According to r2SCAN+U shifted to the HSE06 gap, In3CrF6 (space group R-3) has a no(589 nm) of 2.88 and a c-axis refractive index at 589 nm of 2.47. According to r2SCAN shifted to the HSE06 gap, triclinic RbAsBrF3 (space group P-1) has a n(589 nm) at 50° from the a axis of 1.61, a n (λ = 589 nm, E at 33° to c) of 1.78 and a refractive index at 589 nm in a direction 6° from the b axis of 1.80.